DFT results

SCAN gives HfO8Si2Zr (Pm) (on the lattice of HfZrTi2O8) a me* of 1.29 m₀.
PET-MAD-S 1.6 (machine-learned potential) gives Al5As2PSb2 (R3m) (remark: without LO-TO splitting) a maximum zone-center phonon frequency (no LO-TO splitting) of 423 cm^-1.
DFT (LDA) gives CCrNTi (P4/mmm) (-1% uniaxial strain along [100]) (remark: not the ground state) a calculated band-gap energy of 0.00 eV.
MACE-MPA-0 (machine-learned potential) predicts that AgIn (P-6m2) (+2% biaxial strain in the (11-20) plane) has an E(ε) − E(0) of 3.034 meV atom⁻¹ and an average in-plane stress (tensile positive) of 1.103 GPa.